Simulation summary

Q: What does mBEEF give for Be6S5O (P31m) (+1.6% biaxial strain in the (0001) plane)?
A: The V/N is 13.2 Å³ per atom.

Q: What does TM give for MnPd2Pb (Fm-3m) (-1.2% biaxial strain in the (001) plane)?
A: The calculated electronic band gap is 0.00 eV.